1. bare W(110), Mo(CO)6 adsorbed on a full inhibitor layer of butyl(dimethylamino)dimethylsilane (bound by SiMe2(nBu)(NMe2) → SiC8H20N* + ½ H2; 2.0 per nm²), 1.48 nm² cell: rev-vdW-DF2//r²SCAN+rVV10 (remark: not checked against measurements; it binds more strongly between the inhibitors) molecular adsorption energy, E(surface + molecule) − E(surface) − E(molecule) -0.48 eV
2. clean ruthenium (0001) surface, tricarbonyl(1,3-cyclohexadiene)ruthenium adsorbed on a full inhibitor layer of trimethoxy(propyl)silane (bound by Si(nPr)(OMe)3 → SiC6H15O3* + ½ H2; 1.9 per nm²), 1.57 nm² cell: rev-vdW-DF2//r²SCAN+rVV10 (remark: not checked against measurements; it binds more strongly between the inhibitors) molecular adsorption energy, E(surface + molecule) − E(surface) − E(molecule) -0.58 eV
3. amorphous Si3N4 with 4.3 NH2 and 4.3 NH per nm², MoCl5 adsorbed on a full inhibitor layer of hexafluoroacetylacetone (enol) (bound by Hhfac + NH2* → C5HO2F6* + NH3; 1.7 per nm²), 1.16 nm² cell: optB88-vdW//r²SCAN+rVV10 (remark: not checked against measurements; one patch of a glass that a learned potential made; the slab has a lower form) molecular adsorption energy, E(surface + molecule) − E(surface) − E(molecule) -0.80 eV
4. amorphous HfO₂ film surface with an areal OH density of 6.7/nm², H2O adsorbed on a full inhibitor layer of aniline (bound by aniline + OH* → C6H6N* + H2O; 4.2 per nm²), 1.19 nm² cell: optB88-vdW//r²SCAN+rVV10 (remark: r2SCAN+rVV10 missed its lab check on layers' densities and losses; one patch of a glass that a learned potential made) molecular adsorption energy, E(surface + molecule) − E(surface) − E(molecule) -0.95 eV
5. bare TiN(100), MoCl5 adsorbed on a full inhibitor layer of bis(dimethylamino)dimethylsilane (bound by SiMe2(NMe2)2 → SiC4H12N* + C2H6N*; 1.1 per nm²), less one molecule per cell,, 1.78 nm² cell: optB88-vdW//r²SCAN+rVV10 (remark: not checked against measurements) molecular adsorption energy, E(surface + molecule) − E(surface) − E(molecule) -6.16 eV
6. amorphous SiO₂ film surface with an areal OH density of 4.1/nm², 1-octanethiol adsorbed, 2.90 nm² cell: ωB97M-V//r²SCAN+rVV10 (remark: not checked against measurements; one patch of a glass that a learned potential made; the slab has a lower form) molecular adsorption energy, E(surface + molecule) − E(surface) − E(molecule) -1.04 eV
7. bare TiSi₂ (C54) (001), MoO2Cl2 adsorbed on a full inhibitor layer of trimethoxy(propyl)silane (bound by Si(nPr)(OMe)3 → SiC5H13O2* + CH3O*; 1.3 per nm²), less one molecule per cell,, 1.57 nm² cell: rev-vdW-DF2//r²SCAN+rVV10 (remark: not checked against measurements; the slab has a lower form) molecular adsorption energy, E(surface + molecule) − E(surface) − E(molecule) -4.62 eV
8. clean cobalt (0001) surface, HfCl4 adsorbed on a full inhibitor layer of (dimethylamino)trimethylsilane (bound by SiMe3(NMe2) → SiC5H14N* + ½ H2; 2.0 per nm²), less one molecule per cell,, 1.47 nm² cell: optB88-vdW//r²SCAN+rVV10 (remark: not checked against measurements) molecular adsorption energy, E(surface + molecule) − E(surface) − E(molecule) -2.37 eV